Formula	Space group	System	Method	Remark	Result
amorphous 2:1:3 indium-gallium-zinc oxide	-	O atom (bonded to 2 In, 1 Ga and 1 Zn; 3.41 Å from the defect) at an O vacancy (charge 0; the missing O was bonded to 2 In and 2 Zn; nearest metals Zn at 1.6 Å, In at 1.7 Å, In at 2.4 Å, Zn at 2.4 Å and Zn at 3.7 Å)	HSE06 on r²SCAN geometries	such values missed their lab check; a learned potential made the glass	¹⁷O C_Q -2.51 MHz
O_i in a-Ga₂O₃	-	site geometry at q = 0: peroxide, O(1)–Ga 2.07, 2.08 Å, O(2)–Ga 1.92, 1.96 Å, E_F = E_C, ½O₂ reference	HSE06 (relaxed in HSE06)	a learned potential made the glass; not checked against measurements, and a related check on crystals missed; one site in one model	formation energy in charge state 0 0.78 eV; formation energy in charge state -1 -0.39 eV; formation energy in charge state -2 -2.24 eV
reactant complex of the gas-phase reaction MoO2Br2 + SiH(OSiH3)3 → MoO2(Si(OSiH3)3)Br + HBr	-	singlet; second reactant: a molecular model of a hydride; surface modeled: silica	ωB97X-D3(BJ)	-	Mo-Br internuclear distance for the bond broken in going from reactants to products 2.42 angstrom; Mayer bond order of the Mo–Br bond broken in the reaction 1.01; H-Si internuclear distance for the bond broken in going from reactants to products 1.47 angstrom; Mayer bond order of the H–Si bond broken in the reaction 0.99; r_Mo–Si (bond formed during the reaction) 3.48 angstrom; bond order (Mayer) of the Mo–Si bond formed on going from reactants to products 0.00
Si3 Ti5	No. 193	Ag_Ti defect, lowest of the nonequivalent sites, elemental-reference or zero-vacancy-energy bounds for the rich limits, equilibrium with other compounds disregarded	PBEsol on r²SCAN geometries	not checked against measurements	E_sol(Ag), Ti-rich, μ_Ag = E_bulk(Ag) 1.79 eV; E_sol(Ag), Si-rich, μ_Ag = E_bulk(Ag) 0.45 eV
amorphous Al2O3 with 7.2 OH per nm²	-	reaction GaMe3 → GaMe2* + Me* (GaMe3 = trimethylgallium), 1.11 nm² cell, gas at 10 Pa	transition-state theory on rev-vdW-DF2//r²SCAN+rVV10	this method missed its lab check on sticking probabilities; includes a surface proton's move; one patch of a glass that a learned potential made; other bonds change too; the product can fall back, so it assumes a further step that takes 1 s; the slab has a lower form; with estimated vibrations	log10 of the site-normalized net reaction rate in s⁻¹ at 150 °C, with competing channels neglected -8.5; log10 of the site-normalized net reaction rate in s⁻¹ at 250 °C, with competing channels neglected -9.6; log10 of the site-normalized net reaction rate in s⁻¹ at 350 °C, with competing channels neglected -10.4; log10 of the site-normalized net reaction rate in s⁻¹ at 450 °C, with competing channels neglected -10.9
tetragonal (P42/nmc) ZrO2 with La on 6.25% of the cation sites and compensating vacancies on 1.56% of the O sites	-	clamped to the polar phase's (111) plane at -3% biaxial strain, in its own lowest orientation, one quasi-random Zr30La2O63 cell	PBEsol	the same calculation in r2SCAN+rVV10 missed its lab check; the tetragonal cell is distorted, and is tetragonal only on average; functionals disagree widely	mean static k value at fixed strain 92.5; static ε_zz at fixed strain, z along the film normal and the fourfold axis at about 55° to z 166.1; lowest principal clamped static permittivity ε^S 19.5; intermediate principal low-frequency dielectric constant at constant strain, ionic plus electronic 33.0; largest eigenvalue of the static dielectric tensor at fixed strain 225.0
zinc-blende AlAs	No. 216	Pb_Al defect	DD-RSH-CAM	a lower state may be missing; this method missed its lab check on levels	ZPL (h⁺ capture at q = 0) 1.72 eV; relaxation energy for hole capture in charge state 0 0.21 eV; average phonon energy for hole capture in charge state 0 35 meV; HR factor S, lower limit (h⁺ capture, charge state 0) 5.9; classical barrier height E_b for nonradiative h⁺ capture at q = 0 2.78 eV; PL peak position for radiative hole capture by the 0 charge state 1.52 eV
α-cristobalite SiO₂(101) with 4.9 single Si-OH groups per nm²	-	reaction O-Mo(NMe2)3* → O-Mo(NMe2)(NMeCH2)* + HNMe2 (hydrogen transfer between ligands; following O-H* + Mo(NMe2)4 → O-Mo(NMe2)3* + HNMe2; the grafted Mo is bonded to one O of the surface), 1.63 nm² supercell	r²SCAN+rVV10	-	TS distance between the H and N atoms that become bonded 1.37 angstrom; TS distance between the Mo and C atoms that become bonded 2.28 angstrom; d(C–H) at the TS (bond cleaved) 1.39 angstrom; d(Mo–N) at the TS (bond cleaved) 2.14 angstrom; lower bound on ν_imag at the transition state 1396 cm⁻¹
amorphous In-Zn-O with In:Zn = 2:1	-	O atom (bonded to 3 In and 1 Zn; 2.89 Å from the defect) at interstitial H (charge -1; as H on metal; nearest metals In at 1.9 Å, In at 2.1 Å, In at 3.6 Å, In at 3.7 Å and In at 3.8 Å)	r2SCAN	such values missed their lab check; a learned potential made the glass; usually not the lowest form at this charge; the sign means little, as η is near 1	¹⁷O C_Q -2.85 MHz; quadrupole asymmetry parameter η 1
gas-phase dissociative ionization e⁻ + Ta(NtBu)(NEtMe)2 → Ta(NtBu)(NEtMe) + NEtMe⁺ (rearranged) + 2 e⁻	-	-	r²SCAN-D4//ωB97X-D3(BJ)	not checked against measurements	thermochemical threshold at 0 K 9.28 eV
Al at the Σ19 (116)[1-10] symmetric tilt grain boundary in bcc Mo	-	area per solute atom of 0.61 nm²	PBEsol	only its sign in r2SCAN was checked against measurements	change in ideal work of separation per segregant atom, Rice-Wang thermodynamic model, segregant remaining at its as-fractured site (negative if embrittling) -0.55 eV
surface step SiH₄* + F* ⟶ SiH₃* + HF* on tetragonal MoSi₂(112) terminated by Si	-	-	r²SCAN+rVV10//rev-vdW-DF2	not checked against measurements	reaction energy for separately adsorbed reactants and products 0.94 eV
reaction AlH2(hfac)* → AlH(hfac)* + H* on Ru(0001)	-	hfac: hexafluoroacetylacetonate	r²SCAN+rVV10//rev-vdW-DF2	the same calculation in rev-vdW-DF2 missed its lab check	forward barrier E_a,fwd, referenced to the adsorbed reactant 0.01 eV; apparent activation energy relative to the gas-phase reactant -4.54 eV
(101)-oriented TiO₂/ZrO₂ superlattice in the rutile structure	-	stacking: 2/1 cation planes, applied stress: none, space group: P21/c, reference axes: ideal rutile cell	PBEsol	not checked against measurements; the rutile cell can't hold a distortion that may lower it	cell parameter a 4.670 angstrom; b-axis lattice constant 4.685 angstrom; c-axis lattice constant 3.050 angstrom; formula unit volume V_fu 33.36 Å3; largest cell-angle deviation Δθ_max from 90° 0.3 degrees
amorphous 4:1:1 indium-gallium-zinc oxide	-	O atom (bonded to 3 In and 1 Ga at 2.05 to 2.29 Å), pristine structure from quench run 1	r²SCAN with semicore states	such values missed their lab check; a learned potential made the glass	¹⁷O C_Q -1.76 MHz
the gas-phase dissociation BHEt → BEt + H	-	-	r²SCAN-D4//ωB97X-D3(BJ)	not checked against measurements	bond strength (BDE, 0 K) 3.53 eV
Sn at the Σ7 (321)[-111] symmetric tilt grain boundary in fcc Au	-	one solute atom per 0.95 nm²	r2SCAN	only its sign was checked against measurements	change in ideal work of separation per segregant atom, Rice-Wang thermodynamic model, segregant remaining at its as-fractured site (negative if embrittling) -0.41 eV; change in work of separation per area, solute retained at the site exposed by cleavage -0.07 J/m^2
otherwise H-terminated 4H-SiC(0001) with bilayer steps	-	reaction SiH2Cl* + H* → SiH2* + HCl(g) (elimination from an adsorbed fragment; the group's Cl leaves with the other site's H, and its Si atom bonds to that site) at an atom of a step's edge and a top atom bonded to it (C-SiH2Cl and Si-H), 2.62 nm² supercell	ωB97M-V//r²SCAN+rVV10 with a CCSD(T) cluster correction	not checked against measurements	energy cost of desorbing the gaseous product from the surface 0.15 eV
non-crystalline HfO₂ with 6.7 surface OH groups per square nanometer	-	reaction [C6H5N]H* + HfCp(NMe2)3 → [C6H5N]Hf(C5H5)(NMe2)2* + HNMe2 (HfCp(NMe2)3 = (cyclopentadienyl)tris(dimethylamido)hafnium) at a full inhibitor layer of aniline (bound by aniline + OH* → C6H6N* + H2O; 4.2 per nm²), less one molecule per cell,, surface cell area 1.19 nm²	HSE06-D3(BJ)//r²SCAN+rVV10	not checked against measurements; one patch of a glass that a learned potential made; the separated products may be too high	overall reaction energy, separated reactants to separated products 0.00 eV
gaseous GeF2Cl2	-	name: dichlorodifluorogermane	ωB97X-D3(BJ)	-	Hirshfeld atomic charge of Ge 0.58 e; Hirshfeld charge on each F atom -0.21 e; Hirshfeld charge on each Cl atom -0.08 e
unsupported 3-cation-layer ZrO₂ (010) slab cleaved from the monoclinic P21/c phase	-	clean surface	HSE06 on r²SCAN+rVV10 geometries	not checked against measurements; it may have no barrier to the lower form; only metastable; the k-mesh can miss a band edge	energy from the valence band maximum to the vacuum level (average of both surfaces) 8.47 eV; depth of the conduction band minimum below the vacuum level, averaged over both faces 3.22 eV; theoretical energy gap (counting any surface states) 5.25 eV
bare amorphous InGaZnO4	-	reaction MoO2Cl2 → MoO2Cl* + Cl* (dissociative adsorption), 1.16 nm² cell	r²SCAN+rVV10	not checked against measurements; one patch of a glass that a learned potential made	ΔE_ads of the pre-reaction complex (negative when bound) -3.10 eV; final-state energy referenced to the separated reactants -2.45 eV; reaction energy (from the separated reactants to the product, at the best site found) -3.32 eV
gas-phase DI process e⁻ + MnI(CO)₅ → 2e⁻ + MnI(CO)₄⁺ + CO	-	-	ωB97M-V//ωB97X-D3(BJ)	not checked against measurements; far from the other functionals; a ground state's spin is unsure	thermochemical threshold at 0 K 8.61 eV
Ga-Gd co-doped wurtzite AlN with 12.5% Ga and 12.5% Gd on the cation sites	-	0 GPa, Al₃₆Ga₆Gd₆N₄₈ quasirandom supercell, single configuration, one polar domain	r2SCAN	the same calculation in r2SCAN+rVV10 missed its lab check	piezoelectric strain coefficient d33 6.9 pm/V; piezoelectric strain coefficient d31 -3.0 pm/V; piezoelectric strain coefficient d15 -4.1 pm/V; effective d33,f of a film clamped by its substrate, along c 4.67 pm/V
hydrogenated amorphous SiC with 42 atomic percent hydrogen (simulated as Si₄₀C₄₄H₆₀)	-	one Ne atom	r²SCAN on r²SCAN+rVV10 geometries	not checked against measurements; the glass is a bond-switching model	solution energy E_sol at the lowest-energy site (gas-phase reference, negative = bound, median over 5 simulation cells) -0.01 eV
gas-phase electron-impact dissociative ionization MoO₂Cl(OH) + e⁻ → O⁺ + MoOCl(OH) + 2e⁻	-	-	ωB97M-V//ωB97X-D3(BJ)	not checked against measurements	thermochemical threshold at 0 K 19.77 eV
As1 Ga1	No. 216	S_As at the As core of the Lomer edge dislocation, Burgers vector 1/2⟨110⟩, line along ⟨110⟩, glide plane (001), core structure: 5/7 ring, one defect per 16.0 Å of line	HSE06 on r²SCAN geometries	the same calculation in r2SCAN missed its lab check in Si; includes the potential of a charged line, which depends on the cell; the crystal between the cell's cores is strongly sheared	E_b to the dislocation (q = +1, E_b > 0 attractive) 0.39 eV
wurtzite Zn₀.₆₇Mg₀.₃₃O with Li on 8.33% of the cation sites and compensating vacancies on 4.17% of the O sites	-	no applied stress, one SQS realization with cell contents Zn₂₈Mg₁₆Li₄O₄₆	r²SCAN+rVV10	-	mean Z* of O normal to the c axis -1.93 e; average Born effective charge of O along the c axis -1.99 e
bare (110) face of tungsten	-	reaction [C7H7N]H* + HfCl4 → [C7H7N]HfCl3* + HCl at a full inhibitor layer of p-toluidine (bound by toluidine → C7H8N* + ½ H2; 2.0 per nm²), 1.48 nm² slab cell, gas phase at 10 Pa	transition-state theory on optB88-vdW//r²SCAN+rVV10	not checked against measurements; with estimated vibrations	Arrhenius activation energy E_a with the adsorbed state as initial state, T = 250 °C 1.74 eV; log10 of the forward rate constant from the adsorbed state (s⁻¹) at 250 °C -3.6; decadic logarithm of the reverse reaction rate constant, k in s⁻¹, at 250 °C 11.5; log10 of the reactive uptake coefficient at 250 °C -9.8
wet-etch step in which aqueous HF breaks the Si-O bond of the arsenic-doped oxide model SiF₃-OAs(OH)₂	-	3 added explicit waters, c(etchant) = 1 mol/L, associative path instead of the lowest path located	PBE0-D3(BJ)/SMD//B3LYP-D4	this method missed its lab check; a structure keeps a stray imaginary mode	effective activation Gibbs energy at 25 °C (maximum rise above the lowest preceding minimum, reactants included) 42.0 kJ mol⁻¹
CuAu-ordered Ga₀.₅Al₀.₅As	-	Clᵢ defect, chemically ordered alloy	r2SCAN	-	r_min(Cl–Al), charge state q = +1 2.20 angstrom; r_min(Cl–Al), charge state q = -1 2.30 angstrom
wurtzite CdS	No. 186	Sb_S defect	r²SCAN+rVV10 with HSE06 band edges + a polaron self-interaction correction	may be too deep; this method missed its lab check	(0/-) defect level above the top of the valence band 1.34 eV; (0/-) defect level below the bottom of the conduction band 0.89 eV